Q: What does vdW-DF2 give for AlH3(NMe3) adsorbed on Ru(0001), with a quarter layer of O in hcp hollows (2×2) (coverage 0.99 per nm², intact) (remark: at best metastable, as a reacted form is lower in r2SCAN+rVV10)?
A: The shortest bond from adsorbate H to surface Ru is 1.76 Å.